crystal  symmetry  case  theory  remark  substitution energy E_sub [eV]
Ti-Sn compound Ti2Sn  P63/mmc  substitutional antimony impurity at the tin site, 1 in every 12 substituted  rMS-RPBEl  doubtful: it includes the strain energy of another functional's geometry  -0.10
HfNi2Si2  I4/mmm  Sn substituting for Si, 1 in 10  PET-MAD-S 1.6 (machine-learned potential)  -  2.16